H_i in a melt-quenched a-InGaZnO$_4$ model, dT/dt = -270 K/ps during the quench, 168-atom model no. 6, E$_F$ = E$_{CBM}$, chemical potential from ½H$_2$ by HSE06 (relaxed in HSE06) (remark: a learned potential made the glass; the activation energy is too high, to judge by measurements) → E$_f$ + E$_m$ (lowest formation energy, long-range migration barrier), q = +1 0.16 eV
interstitial H in amorphous In-Ga-Zn oxide (In:Ga:Zn = 1:1:2), 162-atom sample no. 3, Fermi level at the conduction band minimum, against ½H2 by DD-PBE0 (remark: a learned potential made the glass; the activation energy is too high, to judge by measurements) → E$_f$ + E$_m$ (lowest formation energy, long-range migration barrier), q = +1 0.57 eV
an O vacancy in amorphous In-Ga-Zn oxide (In:Ga:Zn = 1:2:1), 171-atom sample no. 3, Fermi level at the conduction band minimum, against ½O2 by HSE06 (relaxed in HSE06) (remark: a learned potential made the glass; not checked against measurements; the highest saddle's energy is only estimated; corrected for the glass's own relaxation) → E$_f$ + E$_m$ (lowest formation energy, long-range migration barrier), q = +2 4.16 eV
V_O defect in amorphous In-Ga-Zn oxide, In/Ga/Zn = 5/1/6, 162-atom model no. 6, E$_F$ = E$_{CBM}$, chemical potential from ½O$_2$ by HSE06 (relaxed in HSE06) (remark: a learned potential made the glass; not checked against measurements) → E$_f$ + E$_m$ (lowest formation energy, long-range migration barrier), q = +2 3.06 eV
V_O defect in amorphous In-Zn oxide, In/Zn = 2/1, 168-atom model no. 7, E$_F$ = E$_{CBM}$, chemical potential from ½O$_2$ by HSE06 (relaxed in HSE06) (remark: a learned potential made the glass; not checked against measurements; corrected for the glass's own relaxation) → E$_f$ + E$_m$ (lowest formation energy, long-range migration barrier), q = +2 2.63 eV
an O vacancy in amorphous In-Ga-Zn oxide (In:Ga:Zn = 1:4:1), 174-atom sample no. 5, Fermi level at the conduction band minimum, against ½O2 by DFT-HSE06 (remark: a learned potential made the glass; not checked against measurements) → E$_f$ + E$_m$ (lowest formation energy, long-range migration barrier), q = +2 4.08 eV
V_O defect in amorphous In-Zn oxide, In/Zn = 1/3, 153-atom model no. 4, E$_F$ = E$_{CBM}$, chemical potential from ½O$_2$ by HISS (remark: a learned potential made the glass; not checked against measurements) → E$_f$ + E$_m$ (lowest formation energy, long-range migration barrier), q = +2 4.31 eV
interstitial H in amorphous In-Ga-Zn oxide (In:Ga:Zn = 3:1:1), 168-atom sample no. 3, Fermi level at the conduction band minimum, against ½H2 by HISS (remark: a learned potential made the glass; the activation energy is too high, to judge by measurements; corrected for the glass's own relaxation) → E$_f$ + E$_m$ (lowest formation energy, long-range migration barrier), q = +1 0.53 eV
V_O defect in amorphous Ga-Zn oxide, Ga/Zn = 1/5, 150-atom model no. 6, E$_F$ = E$_{CBM}$, chemical potential from ½O$_2$ by HSE06 (relaxed in HSE06) (remark: a learned potential made the glass; not checked against measurements; corrected for the glass's own relaxation) → E$_f$ + E$_m$ (lowest formation energy, long-range migration barrier), q = +2 3.92 eV
interstitial H in amorphous Ga-Zn-O with an Ga/Zn atomic ratio of 5/1, 174-atom model no. 8, E$_F$ = E$_{CBM}$, chemical potential from ½H$_2$ by HSE06 (relaxed in HSE06) (remark: a learned potential made the glass; the activation energy is too high, to judge by measurements) → E$_f$ + E$_m$ (lowest formation energy, long-range migration barrier), q = +1 1.25 eV
an O vacancy in amorphous In-Ga oxide (In:Ga = 3:1), 180-atom sample no. 1, Fermi level at the conduction band minimum, against ½O2 by HISS (remark: a learned potential made the glass; not checked against measurements) → E$_f$ + E$_m$ (lowest formation energy, long-range migration barrier), q = +2 3.72 eV
V_O defect in amorphous In-Ga oxide, In/Ga = 1/5, 180-atom model no. 2, E$_F$ = E$_{CBM}$, chemical potential from ½O$_2$ by DFT-r2SCAN (remark: a learned potential made the glass; not checked against measurements) → E$_f$ + E$_m$ (lowest formation energy, long-range migration barrier), q = +2 4.25 eV
interstitial H in amorphous In-Ga-O with an In/Ga atomic ratio of 2/1, 180-atom model no. 1, E$_F$ = E$_{CBM}$, chemical potential from ½H$_2$ by DD-PBE0 (remark: a learned potential made the glass; the activation energy is too high, to judge by measurements) → E$_f$ + E$_m$ (lowest formation energy, long-range migration barrier), q = +1 0.33 eV
an O vacancy in amorphous Ga-Zn oxide (Ga:Zn = 2:1), mean over samples, Fermi level at the conduction band minimum, against ½O2 by DD-PBE0 (remark: a learned potential made the glass; not checked against measurements) → E$_f$ + E$_m$ (lowest formation energy, long-range migration barrier), q = +2 6.23 eV
V_O defect in amorphous In-Ga-Zn oxide, In/Ga/Zn = 4/2/3, 168-atom model no. 2, E$_F$ = E$_{CBM}$, chemical potential from ½O$_2$ by HSE06 (relaxed in HSE06) (remark: a learned potential made the glass; not checked against measurements) → E$_f$ + E$_m$ (lowest formation energy, long-range migration barrier), q = +2 3.12 eV
interstitial H in amorphous In-Ga-Zn oxide (In:Ga:Zn = 10:1:1), 177-atom sample no. 7, Fermi level at the conduction band minimum, against ½H2 by DD-PBE0 (remark: a learned potential made the glass; the activation energy is too high, to judge by measurements) → E$_f$ + E$_m$ (lowest formation energy, long-range migration barrier), q = +1 0.16 eV
interstitial H in amorphous In-Ga-Zn oxide (In:Ga:Zn = 4:1:1), 174-atom sample no. 2, Fermi level at the conduction band minimum, against ½H2 by DFT-r2SCAN (remark: a learned potential made the glass; the activation energy is too high, to judge by measurements) → E$_f$ + E$_m$ (lowest formation energy, long-range migration barrier), q = +1 -0.14 eV
interstitial H in amorphous In-Zn oxide (In:Zn = 1:1), 162-atom sample no. 5, Fermi level at the conduction band minimum, against ½H2 by HISS (remark: a learned potential made the glass; the activation energy is too high, to judge by measurements) → E$_f$ + E$_m$ (lowest formation energy, long-range migration barrier), q = +1 0.19 eV
V_O defect in amorphous Ga-Zn oxide, Ga/Zn = 1/1, 162-atom model no. 3, E$_F$ = E$_{CBM}$, chemical potential from ½O$_2$ by HSE06 (relaxed in HSE06) (remark: a learned potential made the glass; not checked against measurements) → E$_f$ + E$_m$ (lowest formation energy, long-range migration barrier), q = +2 4.83 eV
V_O defect in amorphous In-Ga-Zn oxide, In/Ga/Zn = 2/1/3, 162-atom model no. 3, E$_F$ = E$_{CBM}$, chemical potential from ½O$_2$ by HISS (remark: a learned potential made the glass; not checked against measurements; a lower path may be missing) → E$_f$ + E$_m$ (lowest formation energy, long-range migration barrier), q = +2 3.62 eV
V_O defect in amorphous In-Zn oxide, In/Zn = 5/1, 174-atom model no. 1, E$_F$ = E$_{CBM}$, chemical potential from ½O$_2$ by DD-PBE0 (remark: a learned potential made the glass; not checked against measurements) → E$_f$ + E$_m$ (lowest formation energy, long-range migration barrier), q = +2 2.93 eV